- Ga₄PAs₃ (space group R3m, rhombohedral): optB88-vdW hole eff. mass (directional harmonic avg.) 0.099 mₑ
- CrPCl, sheet: GGA-PBEsol computed energy gap 0.71 eV